Relaxed structures from a DFT study of the aqueous cleavage of the Ge-O bond of Ge(GeH3)2(OH)-OGeH3 (a cluster model of germanium's native oxide) by acid hydrolysis with H3O⁺; 3 further explicit waters

They can include metastable forms and fragments. Learned potentials proposed many of the starting structures.

The reactants' complex (4 Ge, 19 H and 6 O atoms, charge +1, singlet), relaxed in B3LYP-D4 in a continuum of water:
29
pbc="F F F"
O -1.571 0.38 0.305
Ge -0.63 -1.293 0.457
Ge -1.856 -2.728 -1.109
Ge -0.451 -1.619 2.874
O 1.01 -0.815 -0.135
Ge 1.732 -0.985 -1.81
O 1.722 1.557 0.956
O -1.17 1.523 -1.936
O 1.003 2.988 -1.286
O -0.7 2.043 2.06
H -1.29 1.057 1.024
H -3.054 -3.316 -0.349
H -2.329 -1.871 -2.294
H -0.911 -3.842 -1.582
H -1.788 -1.225 3.519
H 0.691 -0.733 3.396
H -0.145 -3.103 3.131
H 0.566 -0.989 -2.812
H 2.642 0.24 -1.956
H 2.51 -2.309 -1.817
H 1.564 0.638 0.616
H -1.441 0.836 -0.616
H 2.602 1.555 1.362
H -0.351 2.066 -1.767
H -0.9 0.846 -2.577
H 1.712 2.947 -1.946
H 1.364 2.526 -0.491
H 0.257 1.939 1.826
H -0.79 1.686 2.957

The products' complex (4 Ge, 19 H and 6 O atoms, charge +1, singlet), relaxed in B3LYP-D4 in a continuum of water:
29
pbc="F F F"
O -0.186 1.589 0.499
Ge -0.445 0.082 1.527
Ge 1.261 0.248 3.269
Ge -2.838 -0.223 1.939
O -0.743 -1.072 -1.981
Ge -2.47 -0.355 -2.228
O 1.137 0.216 -3.124
O 2.732 -1.154 0.091
O 2.13 1.351 -0.877
O 0.039 -1.297 0.397
H -0.915 1.725 -0.128
H 1.621 -1.171 3.741
H 0.708 1.068 4.447
H 2.504 0.942 2.684
H -3.215 -1.683 1.639
H -3.626 0.731 1.026
H -3.13 0.104 3.414
H -2.679 -0.52 -3.732
H -2.386 1.099 -1.756
H -3.321 -1.261 -1.344
H 1.804 -0.372 -3.51
H 1.587 0.676 -2.368
H 0.015 -0.571 -2.473
H 3.181 -1.118 0.949
H 2.684 -0.217 -0.214
H 2.661 2.161 -0.864
H 1.302 1.544 -0.363
H 1.03 -1.344 0.318
H -0.441 -1.178 -0.981

An intermediate (4 Ge, 19 H and 6 O atoms, charge +1, singlet), relaxed in B3LYP-D4 in a continuum of water:
29
pbc="F F F"
O 0.962 1.069 0.37
Ge 0.488 -0.695 0.195
Ge -1.188 -1.332 -1.48
Ge 2.161 -2.227 1.108
O -0.785 -0.465 1.702
Ge -0.373 -0.063 3.487
O -0.937 2.454 -0.917
O -2.667 1.043 0.737
O 2.003 -0.437 -1.719
O 0.722 1.563 -3.066
H 1.569 0.25 -2.291
H -2.348 -2.033 -0.751
H -0.504 -2.316 -2.445
H -1.705 -0.109 -2.248
H 2.55 -3.198 -0.019
H 1.56 -3 2.293
H 3.384 -1.412 1.557
H -1.186 -1.076 4.298
H 1.139 -0.277 3.549
H -0.82 1.389 3.67
H -0.916 3.411 -0.766
H -0.194 2.077 -0.376
H -2.166 1.597 0.088
H -3.311 0.547 0.208
H 1.818 1.241 -0.054
H -1.577 0.084 1.367
H 2.059 -1.238 -2.263
H 0.193 1.241 -3.812
H 0.066 1.912 -2.423
